First-principles data

Task: estimate the rev-vdW-DF2 result for NH3 adsorbed on Mo(321) precovered with 2.4 (Cp) per nm² (1.67 nm² cell) (remark: the layer has a lower arrangement that the search missed).
Answer: total net Bader charge summed over the adsorbate atoms 0.03 e, adsorbate-induced work function change -0.16 eV and ω_max of the adsorbate (harmonic) 3438 1/cm

Q: What does r2SCAN+rVV10 give for Ta(NtBu)(NEt2)3 adsorbed on bare rutile TiO2(110) (molecularly adsorbed at 0.65 per nm²) (remark: at best metastable, as a reacted form is lower in r2SCAN+rVV10)?
A: The q_ads (Bader, net) is 0.16 e and the vacuum energy level shift on adsorption is -0.76 eV.

Q: What does rev-vdW-DF2 give for Al(CH₃)₂Cl on the Al-terminated (110) surface of Al₃Ta precovered with 17.9 Ta/nm² (supercell area of 1.4 nm²) (remark: a bond is so stretched that an adsorbate may be little more than its pieces; an adsorbed state may be short-lived; it may split as it lands)?
A: The total net Bader charge summed over the adsorbate atoms is -0.75 e, the adsorbate-induced work function change is -0.27 eV and the ω_max of the adsorbate (harmonic) is 2981 1/cm.

Task: estimate the rev-vdW-DF2 result for NH₃ on Ir(111) with 9.7 preadsorbed O atoms per nm² (supercell area of 1.03 nm²) (remark: the layer rearranges into a higher form than its reference, and a lower one may exist; the search may have missed a lower arrangement of the layer).
Answer: total net Bader charge summed over the adsorbate atoms 0.28 e, adsorbate-induced work function change -0.93 eV and ω_max of the adsorbate (harmonic) 3396 1/cm

Q: What does rev-vdW-DF2 give for atomic nickel adsorbed on Al-terminated Ni₂Al₃(101̄1) (remark: a site beneath the surface is lower)?
A: The total net Bader charge summed over the adsorbate atoms is -1.87 e, the work function change upon adsorption at one adsorbate per 1.21 nm² is 0.10 eV and the ω_max of the adsorbate (harmonic) is 194 1/cm.

Q: What does r2SCAN+rVV10 give for bare Cu(100) with adsorbed CpCo(CO)2 (molecularly adsorbed at 0.99 per nm²) (remark: partly dissociated, with a bond stretched by over 18%)?
A: The q_ads (Bader, net) is -0.85 e and the work function shift upon adsorption is -0.13 eV.

Task: estimate the rev-vdW-DF2 result for atomic hydrogen on the silicon-terminated (112) face of tetragonal WSi₂ precovered with fluorine at 7.2 atoms/nm² (supercell area of 1.24 nm²) (remark: the surface itself rearranges; may include a further rebuilding of the surface).
Answer: total net Bader charge summed over the adsorbate atoms -0.28 e, adsorbate-induced work function change -0.02 eV and ω_max of the adsorbate (harmonic) 1837 1/cm

Task: estimate the rev-vdW-DF2 result for SiHCl₃ adsorbate on tetragonal MoSi₂(112) (Si termination) precovered with N(CH₃)₂ at 4.0 nm⁻² (supercell area of 1.24 nm²).
Answer: total net Bader charge summed over the adsorbate atoms -0.01 e, adsorbate-induced work function change 0.11 eV and ω_max of the adsorbate (harmonic) 2236 1/cm